formula & symmetry & case & method & remark & result \\
\hline
Ca3Ir4Sn4 & I-42m & Sb substituting for Sn, 1 in 12 & DFT (r2SCAN) & - & substitution energy -0.3 eV \\
HfCuZn & P-6m2 & (11-20) surface, 6.4 Å film & hybrid DFT (HSE06) & - & work function 4.4 eV \\
Pt$_{4}$Ag$_{5}$(100) & I4/mmm & 8.5 Å film & DFT (r2SCAN) & - & density of states within about 0.2 eV of the Fermi level 0.639 states/eV per atom \\
FeTa2O6 & C2/m & (010) surface, 5.6 Å film & r2SCAN+rVV10 & - & largest spin moment on one atom 3.538 μB \\
PdAuSnBi(11$\bar{2}$0) & P3m1 & 4.3 Å film & SCAN+rVV10 & - & work function 4.2 eV \\
AuAg$_{4}$Ga & Amm2 & point defect $\mathrm{Ge_{Ga}}$, 1 in 6 & DFT-PBEsol & - & substitution energy 0.5 eV \\
Y2ZnIn & Fm-3m & (110) surface, 7.7 Å film & TM & - & work function 3.7 eV \\
Sn$_{3}$PtS$_{4}$Se$_{4}$ & P3m1 & neutral point defect $\mathrm{Va_{Pt}}$, 48-atom cell & hybrid DFT (HSE06) & doubtful: the moment doesn't fit the electron count, so bands are partly filled on this k-mesh & theoretical gap between filled and empty levels 0.000 eV; net spin moment of the cell 1 μB; largest spin moment on one atom 0.174 μB \\
Ca$_{6}$Sn$_{2}$NF & Fm$\bar{3}$m & - & DFT (LDA) & - & median energy of the optical transitions 1.830 eV \\
Ta$_{2}$IrAl$_{3}$ & P6$_{3}$/mmc & neutral point defect $\mathrm{Ir_{Al}}$, 36-atom cell, from the pure elements & DFT-PBEsol & - & formation energy -0.2 eV \\
Ce2Pd2Pb & P4/mbm & - & r2SCAN+SOC & - & density of states within about 0.2 eV of the Fermi level 2.737 states/eV per atom \\
Ta4Nb4Mo & I4/mmm & - & DFT-PBEsol & without LO-TO splitting & highest zone-center phonon 203 cm-1 \\
Hg$_{3}$Zn$_{2}$Se$_{5}$ & Cm & neutral point defect $\mathrm{Va_{Zn}}$ (site 2 of 2), 30-atom cell, from the pure elements & DFT (r2SCAN) & doubtful & formation energy 3.1 eV \\
Mn$_{5}$Fe & Cmmm & - & MACE-MPA-0 (machine-learned potential) & without LO-TO splitting & highest zone-center phonon 183 cm-1 \\
epsilon-Ti$_{2}$N & - & point defect $\mathrm{Nb_{Ti}}$, 1 in 16 & r2SCAN+SOC & - & density of states within about 0.4 eV of the Fermi level 0.463 states/eV per atom \\
TaS2H & R3m & sheet, 1 layer & HSE12 & - & ionization potential 7.3 eV \\